First-principles data

r²SCAN+rVV10 predicts that PbCdSn$_{2}$Se$_{4}$ in C2/m, monoclinic ((010) plane strained biaxially by +3%) has a volume of 27 Å³/atom.
LDA gives MgHg4SeTe4 in Imm2 (at 4 GPa) a volume of 30 Å³/atom.
PET-MAD-S 1.6 (machine-learned potential) gives La2Zn2AlGa in Cm a volume of 23 Å³/atom.
PET-OMAD-S (machine-learned potential) gives Sr3CaF8 in Pm-3m a volume of 15 Å³/atom.